DFT results

We ran PBEsol on cubic VFeCoIn in #216 (remark: not the ground state) and found that its Debye temperature ΘD from the average sound velocity is 317.6 K.
When tetragonal AgBS2 in #122 is calculated with PBEsol, the Debye temperature ΘD from the average sound velocity is 298.4 K.
We ran PBEsol on orthorhombic PbGeO4 in #30 and found that its Debye temperature ΘD from the average sound velocity is 230.1 K.
When hexagonal MgNiP in #187 is calculated with PBEsol, the Debye temperature ΘD from the average sound velocity is 449.9 K.